Calculated properties

substitutional As on the Ge site at the NiGe(101)/Ge(111) interface, at a coverage of 1.79 × 10¹⁴ atoms cm⁻²; r²SCAN (remark: a lone dopant may differ; an idealized interface; this method failed its lab check); relative energy when substituting for Ge in the bulk-like region of Ge (main interface site = 0): 1.31 eV; E(Ge site, 6th atomic layer of Ge) − E(main interface site): 1.21 eV; substitutional impurity energy in the third atomic plane of germanium, referenced to the principal interface site: 1.03 eV; relative energy when substituting for Ge in the first Ge atomic layer (main interface site = 0): 0.75 eV; energy difference ΔE for Ge-site substitution in the first NiGe atomic layer, measured from the main interface site: 0.00 eV; relative energy (Ge site in the 2nd atomic layer of NiGe vs. main interface site): 0.65 eV
Pt in place of Au at the interface of Au(001) on β-Ga2O3(100), 2.83×10¹⁴ per cm²; r²SCAN (remark: an idealized interface; this method failed its lab check on Si and Ge); relative energy when substituting for Au in the first Au atomic layer (main interface site = 0): 0.44 eV; E(Au site, 2nd atomic layer of Au) − E(main interface site): 0.00 eV; relative energy when substituting for Au in the bulk-like region of Au (main interface site = 0): -0.07 eV